DFT results

Within DFT (LDA), CdGe2Br6 [P-3m1] (remark: doubtful) is found to have a directionally averaged hole effective mass (harmonic mean) of 1.569 m0.
Within PET-MAD-S 1.6+D3(BJ) (machine-learned potential), RbLuO<sub>2</sub> [R-3m, rhombohedral] is found to have a wavenumber of the lowest-lying optical phonon at the Brillouin zone centre (negative if imaginary) of 73.05 1/cm.
LaLuAl<sub>2</sub>O<sub>6</sub> [R32, rhombohedral] ((0001)-plane biaxial strain: +2.4%) was studied in DFT (PBEsol), where its V/N equals 10.7 Å3/atom.
Within PET-OMat-S (machine-learned potential), delta-TaN [Fm-3m, cubic] is found to have a modulus of rigidity (Hill average) of 73.57 GPa, a VRH Young's modulus of 203.9 GPa, a c<sub>11</sub> of 599.5 GPa, a c<sub>12</sub> of 145.6 GPa, a c<sub>44</sub> of 26.24 GPa and a Voigt-Reuss-Hill Poisson ratio ν<sub>VRH</sub> of 0.386. In the lab, TaN (hcp) shows a Young's modulus of 575.6 GPa.
AlN [P6<sub>3</sub>/mmc, hexagonal] was studied in DFT (PBE), where its effective mass of electrons equals 0.44 m0.
Within DFT (LDA), HfIr<sub>2</sub> [Fd-3m, cubic] is found to have a Voigt-Reuss-Hill Poisson ratio ν<sub>VRH</sub> of 0.288, an isotropic aggregate V<sub>P</sub> of 5.140 km/s, a transverse elastic wave velocity in the polycrystal of 2.804 km/s and a Debye temperature from elastic wave velocities of 369.5 K.
Within vdW-DF-C09, CdBeH<sub>2</sub>F<sub>2</sub> [Cmmm, orthorhombic] (remark: doubtful: it includes the strain energy of another functional's geometry) is found to have a formation energy of -1.20 eV/atom.
Within DFT (PBEsol), In<sub>2</sub>Te<sub>5</sub> [I4/m, tetragonal] (+0.75% strain applied along the [001] axis) is found to have a cell length a of 7.975 Å, a unit cell dimension c of 7.347 Å, a density of 6.167 g/cm^3, an average distance from each atom to its closest neighbor of 2.859 Å, a shortest center-to-vertex distance in the In coordination polyhedron of 2.832 Å and a longest In–neighbour distance in the first coordination sphere of 2.832 Å.
BaFeCoAs<sub>2</sub> [I-4m2, tetragonal] was studied in DFT (PBE), where its V/N equals 19.8 Å3/atom.
MoNbCN [P3m1, trigonal] was studied in DFT (PBE), where its V/N equals 10.7 Å3/atom.
MgCd<sub>2</sub>ZnO<sub>4</sub> [P3m1, trigonal] was studied in DFT (PBEsol), where its formation energy equals -1.50 eV/atom.
Within MACE-MPA-0 (machine-learned potential), cubic double perovskite Ba<sub>2</sub>YNbO<sub>6</sub> (-4.5% strain along [111], no Poisson relaxation) is found to have an E<sub>strained</sub> − E<sub>unstrained</sub> of 23.38 meV atom⁻¹ and an applied uniaxial stress (σ > 0 for tension) of -11.15 GPa.
Within DFT (PBEsol), NiAs-type MoN [P6<sub>3</sub>/mmc, hexagonal] (+4.5% strain along [11-20], no Poisson relaxation) is found to have an average DOS within approximately ±0.2 eV of the Fermi level of 0.495 states/eV per atom, an average v<sub>F</sub> of 6.553 10⁵ m/s, an E<sub>strained</sub> − E<sub>unstrained</sub> of 34.42 meV atom⁻¹ and an applied uniaxial stress (σ > 0 for tension) of 24.30 GPa.
GaB<sub>5</sub>P<sub>6</sub> [Cm, monoclinic] (+1.5% biaxial strain in (001), no Poisson relaxation) was studied in GFN1-xTB (tight binding), where its E<sub>strained</sub> − E<sub>unstrained</sub> equals 6.337 meV atom⁻¹ and its average in-plane stress (tensile positive) equals 4.782 GPa.
Within DFT (PBE), CdZnS2 [R3m] (+2.25% shear strain between [11-20] and [1-100]) (remark: doubtful: the differences between the cells may be largely numerical noise or rounding) is found to have an effective mass of electrons of 0.14 m0.
Within DFT (LDA), Al3GaSb2As2 [Cmm2] is found to have a V/N of 25.2 Å3/atom.
Within GW (G0W0@PBE), zinc-blende SnC is found to have a theoretical bandgap of 1.35 eV.
Within PBE+U, LiAg<sub>2</sub>CrO<sub>3</sub> [P4<sub>2</sub>/mnm, tetragonal] is found to have a formation energy of -1.15 eV/atom.
A two-dimensional crystal of B<sub>2</sub>PN (isotropic in-plane strain of -1.5%) was studied in GFN1-xTB (tight binding), where its theoretical smallest valence-to-conduction band gap at the same k-point equals 1.423 eV.
In<sub>2</sub>Ga<sub>2</sub>AlSb<sub>5</sub> [R3m, rhombohedral] ((0001)-plane biaxial strain: +1.5%) was studied in MACE-MPA-0+D3(BJ) (machine-learned potential), where its V/N equals 31.7 Å3/atom.
Within DFT (PBEsol), ZrSiO4 [F-43m] (at 1.5 GPa) (remark: doubtful) is found to have a cell length a of 8.197 Å and an average distance from the Zr site to its 4 nearest neighbors of 1.932 Å.
Within DFT (r2SCAN), ordered Hf<sub>0.25</sub>Ti<sub>0.75</sub>Si [Pm, monoclinic] (+1.2% strain applied along the [001] axis) is found to have a theoretical bandgap of 0.00 eV.
Within PET-OMAD-S (machine-learned potential), InP<sub>2</sub>N<sub>3</sub> [Cm, monoclinic] is found to have a V/N of 14.4 Å3/atom.
Within DFT (PBEsol), RbYV<sub>2</sub>O<sub>6</sub> [P4/mmm, tetragonal] is found to have a magnetization M of 0.18 Bohr magnetons per atom.